CoPt2Zn [I4/mmm]
functional: r²SCAN
net magnetic moment μ: 0.59 Bohr magnetons per atom

Zr12Sn2RuTaO32 [I-42m]
functional: r²SCAN
net magnetic moment μ: 0.00 Bohr magnetons per atom

Ni3Ge2Si [P21/c]
functional: r²SCAN
net magnetic moment μ: 0.00 Bohr magnetons per atom

Ag14AlSn [Amm2]
functional: r²SCAN
net magnetic moment μ: 0.00 Bohr magnetons per atom

Rb4TeSe [P2_1/m]
functional: r2SCAN+rVV10
net magnetic moment μ: 0.00 Bohr magnetons per atom

Bi2MgS4 [Fd-3m]
functional: HSE06
net magnetic moment μ: 0.00 Bohr magnetons per atom

Nd2Ge2O7 [Fd-3m]
functional: r²SCAN
remark: 4f moments left out
net magnetic moment μ: 0.00 Bohr magnetons per atom

YPbGe2 [Cmcm]
functional: LDA
net magnetic moment μ: 0.00 Bohr magnetons per atom